* α-cristobalite SiO<sub>2</sub>(101) slab bearing 4.9 single silanols (≡Si-OH) per square nanometer of surface, band of the Si-O stretch of OH bonded to Si (mixed with the bend of OH bonded to Si; motion of the slab's own bonds; the lower in wavenumber of 2 such; one mode per cell) at the reacting site before the step O-HfCl3* + Me2NNH2 → O-HfCl2(NHNMe2)* + HCl (earlier: HfCl4 binds at O-H and loses Cl as HCl), 1.6 nm² cell: rev-vdW-DF2 (remark: not checked against measurements) integrated IR absorption intensity per cell, polarised along the surface normal 0.9 km/mol
* H-covered Al0.25Ga0.75N(0001), band of the Ga-H stretch of GaH bonded to three N (2 modes per cell) at the reacting site before the step H* + H* → H2(g) (at two neighbouring top atoms (Ga-H and Ga-H); with H on three top atoms in four), 1.0 nm² cell: r2SCAN+rVV10 intensity-weighted harmonic frequency ΣI_iω_i/ΣI_i 2011 cm-1, ν<sub>anh</sub> (Morse estimate) 1941 cm-1, harmonic frequency ω of the deuterated analog (D for H) 1431 cm-1